First-principles data

[r²SCAN+U] Mn2TiO4 (space group Fddd): formation enthalpy = -2.46 eV per atom; vs measured: Mn2TiO4 (phase not stated): formation enthalpy -1753.1 kJ/mol (298 K)
[r²SCAN] Y3FePd2Al3 (space group P-62m): formation enthalpy = -0.68 eV per atom
[r²SCAN] KSb(PO4)2 (space group R-3): magnetization M = 0.00 Bohr magnetons per atom
[r²SCANh] Sr2MgH6 (space group P-3m1): V/N = 12.0 Å³ per atom
[HSEsol] Ag2WS4 (space group I-42m): V/N = 24.8 Å³ per atom
[HSE06+D3] Pb2BiO4Cl (space group P4mm): formation enthalpy = -1.07 eV per atom
[HSE06] CsBr3 (space group Pnma): calculated bandgap energy = 3.27 eV
[r²SCAN] CuFe2O4 (space group Cm): magnetization M = 0.43 Bohr magnetons per atom; vs measured: CuFe2O4 (phase not stated): saturation moment per atom 0.186 μB (0 K, annealed at 360 °C)
[r²SCAN] Na2NpF6 (space group Immm): calculated bandgap energy = 1.55 eV
[r²SCAN] Nb2Se3 (space group P21/m): formation enthalpy = -1.00 eV per atom
[r²SCAN+rVV10] LiCdAlF6 (space group R-3): magnetization M = 0.00 Bohr magnetons per atom
[r²SCAN+rVV10] CsTlTe3 (space group P21/c): formation enthalpy = -0.53 eV per atom